Computed values

Within SevenNet-l3i5 (machine-learned potential), Hf2Co3Al (space group P63/mmc) is found to have a GH of 35.50 GPa, a Young's modulus (Voigt–Reuss–Hill average) of 99.58 GPa, a C11 of 241.1 GPa, a C12 of 117.1 GPa, a C13 of 136.8 GPa and a C33 of 279.8 GPa.